Computed values

intermetallic Mg<sub>3</sub>Au<sub>2</sub>In (P4/mmm)
functional: LDA
bulk elastic modulus: 75 GPa

LaIrAs (lanthanum iridium arsenide) (I4<sub>1</sub>md), (100) in-plane biaxial strain of +2%
functional: PBEsol
calculated band gap: 0.00 eV
measured: unstrained LaIrAs (I41md): band gap 0 eV (a metal, no gap)

SrNi<sub>2</sub>Si<sub>2</sub>N (I4/mmm), +2% uniaxial deformation along [100]
functional: r2SCAN
lowest optical phonon frequency at Γ (imaginary shown as negative): 137.6 1/cm

intermetallic MgAgZn<sub>2</sub> (I-4m2)
functional: PBEsol
remark: without LO-TO splitting
ω<sub>max</sub>(Γ): 260 1/cm